Computed values

[r²SCAN+U] CaInPuBr6 (space group No. 163): formation energy = -1.81 eV per atom
[r2SCAN meta-GGA] Y3Ni2Si4 (space group No. 12): formation energy = -0.83 eV per atom